Computed values

* In2TiO5 (Pnma): HSE06 volume 11.8 Å³/atom
* Y₆TeO₁₂ (R3̄), (0001) surface plane: the study of adsorption in HSE06+D4 (starting from r²SCAN's structures) adsorption energy of H by HSE06+D4 0.316 eV
* Ni8Pt (I4/mmm): r2SCAN energy of the cheapest swap of two unlike atoms -0.01 eV
* BaMg(BO3)F (P-6): HSE06 calculated least direct gap 6.87 eV, calculated band gap with spin-orbit coupling 5.96 eV, density 4.21 g/cm³, energy above competing phases 0 meV/atom